DFT results

At the DD-RSH-CAM level, the H$_{\mathrm{i}}$ defect in rhombohedral DyRbO$_{2}$ (#166) (remark: 4f levels left out) shows a transition level above valence band (+1/-1) of 4.85 eV and a transition level below conduction band (+1/-1) of 1.85 eV.

At the hybrid DFT (HSE06) level, the Li$_{\mathrm{Zn}}$ defect in tetragonal ZnCdS$_{2}$ (#115) (remark: further charges may be stable) shows a transition level above valence band (+1/-1) of 0.19 eV and a transition level below conduction band (+1/-1) of 2.36 eV.

At the DD-RSH-CAM level, the Tb$_{\mathrm{Rb}}$ defect in monoclinic RbH$_{2}$PO$_{3}$ (#14) (at (0.05, 0.02, 0.23) on a 4e lattice site) (remark: further charges may be stable; 4f levels left out) shows a transition level above valence band (+2/0) of 7.24 eV and a transition level below conduction band (+2/0) of 3.96 eV.

At the hybrid DFT (HSE06) level, Hf on Al's site next to Zn on Al's site in α-Al2O3 (R-3c) (remark: Hf_Al–Zn_Al(-2) is lower with its parts further apart) shows a transition level above valence band (-1/-2) of 7.69 eV and a transition level below conduction band (-1/-2) of 0.42 eV.

According to hybrid DFT (HSE06), the Cl$_{\mathrm{O}}$ defect in triclinic W$_{2}$Ag$_{2}$O$_{7}$ (#2) (lattice site 2i, frac. coords [0.17, 0.51, 0.7]) has a transition level above valence band (+1/0) of 2.13 eV, a transition level below conduction band (+1/0) of 0.73 eV, a transition level above valence band (0/-1) of 2.70 eV and a transition level below conduction band (0/-1) of 0.16 eV.

According to DD-RSH-CAM, the v$_{\mathrm{S}}$ defect in hexagonal Mo$_{3}$WS$_{8}$ (#187) (Wyckoff site 2h, x = 1/3, y = 2/3, z = 0.44) has a transition level above valence band (0/-1) of 1.00 eV and a transition level below conduction band (0/-1) of 0.45 eV.

According to r²SCAN+rVV10 with HSE06 band edges, the Bi$_{\mathrm{i}}$ defect in monoclinic InBiS$_{3}$ (#11) (remark: further charges may be stable) has a transition level above valence band (+3/+1) of 1.59 eV and a transition level below conduction band (+3/+1) of 0.38 eV.

At the hybrid DFT (HSE06) level, the Zn$_{\mathrm{i}}$ defect in triclinic ZnBaP$_{2}$O$_{7}$ (#2) (remark: further charges may be stable) shows a transition level above valence band (+2/0) of 3.97 eV and a transition level below conduction band (+2/0) of 2.54 eV.

At the r²SCAN+rVV10 with HSE06 band edges level, the Cl$_{\mathrm{i}}$ defect in trigonal Tb$_{2}$SiCl$_{2}$ (#164) (remark: 4f levels left out) shows a transition level above valence band (0/-1) of 0.03 eV and a transition level below conduction band (0/-1) of 0.16 eV.

According to r²SCAN with HSE06 band edges, the C$_{\mathrm{P}}$ defect in orthorhombic AlCa$_{3}$P$_{3}$ (#62) (direct coordinates 0.04 0.25 0.35, Wyckoff symbol 4c) (remark: further charges may be stable) has a transition level above valence band (0/-1) of 0.26 eV and a transition level below conduction band (0/-1) of 1.30 eV.

According to r²SCAN+rVV10 with HSE06 band edges, the v$_{\mathrm{Sn}}$ defect in monoclinic Sn$_{2}$TeS$_{3}$ (#12) (lattice site 4i, frac. coords [0.25, 0, 0.5]) has a transition level above valence band (+2/+1) of 0.60 eV, a transition level below conduction band (+2/+1) of 0.46 eV, a transition level above valence band (+1/0) of 0.95 eV and a transition level below conduction band (+1/0) of 0.10 eV.

At the r²SCAN with HSE06 band edges level, the v$_{\mathrm{Si}}$ defect in CdSiP$_{2}$ chalcopyrite shows a transition level above valence band (+2/0) of 0.64 eV, a transition level below conduction band (+2/0) of 1.38 eV, a transition level above valence band (-3/-4) of 1.81 eV and a transition level below conduction band (-3/-4) of 0.20 eV.

At the hybrid DFT (HSE06) level, the Al$_{\mathrm{Sn}}$ defect in stannite-type SnCdCu$_{2}$Se$_{4}$ shows a transition level above valence band (0/-1) of 0.04 eV and a transition level below conduction band (0/-1) of 0.57 eV.

According to r²SCAN with HSE06 band edges, As vacancy in Be2Si2As3P (C2) (site 4c at 0.25 0.26 0.77) has a transition level above valence band (+1/0) of 0.78 eV, a transition level below conduction band (+1/0) of 0.83 eV, a transition level above valence band (0/-1) of 1.38 eV and a transition level below conduction band (0/-1) of 0.22 eV.

According to hybrid DFT (HSE06), the Ga$_{\mathrm{Si}}$ defect in alpha-quartz SiO$_{2}$ (#154) (remark: further charges may be stable) has a transition level above valence band (0/-1) of 1.43 eV and a transition level below conduction band (0/-1) of 6.38 eV.

According to r²SCAN+rVV10 with HSE06 band edges, interstitial H in CsAsSe2 (Pbca) (remark: further charges may be stable) has a transition level above valence band (+1/-1) of 0.88 eV and a transition level below conduction band (+1/-1) of 1.12 eV.